crystal & system & method & remark & mean energy of the lowest Zr d resonance in the conduction band relative to the VBM [eV] & E$_{min}$(Zr d, CB) − E$_{VBM}$ [eV] & lowest CB-resonant Zr d band top above the valence-band top [eV] & electron filling of the lowest Zr d-derived level in the conduction band [%] & localisation on the Zr atom of the lowest Zr d band in the conduction band [%] \\
\hline
substitutionally Zr-doped MgZnO$_{2}$ (Pmc21, 6.25% of Mg sites, 1.3×10²¹ cm⁻³) & ordered alloy, periodic dopants in charge state q = 0, undoped lattice parameters from r2SCAN, w/o SOC & r²SCAN & not checked against measurements & 4.91 & 4.81 & 5.03 & 0.0 & 74 \\